Simulation summary

Compound; Space group; System; Functional; Remark; Result
RhOsSr2O6; R-3; -; WC; -; total magnetic moment per atom 0.27 μ_B/atom
Bi2In3Sr2(1 1 0) slab; C2/m; 9.5 Å thick film; rVV10; doubtful: it includes the strain energy of another functional's geometry; surface energy per unit area 0.47 J m-2